Calculated properties

We ran DFT-PBEsol on Na$_5$PO$_4$Te in P4/nmm and found that its static relative permittivity is 6.9. When B2PAs in P3m1 (+1.2% biaxial strain in the (0001) plane) is calculated with DFT-PBEsol, the static relative permittivity is 9.6. We ran DFT-PBEsol on wurtzite CdS (+2% (10$\bar{1}$0) biaxial strain) (remark: doubtful) and found that its static relative permittivity is 10.0. Experimentally, unstrained CdS (hexagonal, P63mc) has a static permittivity of 8.9 (single crystal). When C$_4$H$_{10}$Cl$_2$N$_6$O$_4$Zn in P2$_1$/c (P = 2 GPa) is calculated with DFT-r2SCAN, the static relative permittivity is 5.5. When Li2CdSiSe4 in I-42m is calculated with DFT-PBEsol, the static relative permittivity is 8.7. When Li$_2$CdSiSe$_2$Te$_2$ in Fmm2 is calculated with DFT-PBEsol (remark: doubtful), the static relative permittivity is 9.5. We ran DFT-PBEsol on Rb$_2$SI$_4$ in I4/mmm and found that its static relative permittivity is 8.4. We ran DFT-PBEsol on TiSiO4 in Pmmm (-2% biaxial strain in the (001) plane) (remark: doubtful) and found that its static relative permittivity is 94.4. Measurements on Ti0.5Si0.5O2 (alloy) find a static permittivity of 23 (sol-gel film calcined at 600 C, 0.5 kHz to 13 MHz, approximate). We ran DFT-PBEsol on intermetallic LiTiPtGa in F$\bar{4}$3m and found that its static relative permittivity is 28.3. We ran N12 on intermetallic LiTaPtZn in F$\bar{4}$3m (remark: doubtful) and found that its static relative permittivity is 30.5. We ran DFT-PBEsol on ScInAl$_2$N$_4$ (scandium indium aluminum nitride) in C2/m and found that its static relative permittivity is 31.1. When InAlO$_3$ (indium aluminum oxide) in R3c is calculated with DFT-r2SCAN, the static relative permittivity is 12.9.